Simulation summary

According to HSE06, N interstitial near the amorphous SiO₂/amorphous InGaZnO₄ interface (1.8 Å into the amorphous InGaZnO4 from interface 2, bonded to 1 Ga + 2 O at charge +3, bonded to 1 In + 1 O + 1 Si + 1 Zn at charge -1) (remark: one site in one model; shallow levels aren't counted; a more oxidized form may be more stable) has a most stable defect charge state with the Fermi energy at the amorphous InGaZnO₄ valence-band edge of 3 e and a thermodynamically stable charge state for EF at the a-InGaZnO₄ CBM of 0.00 e.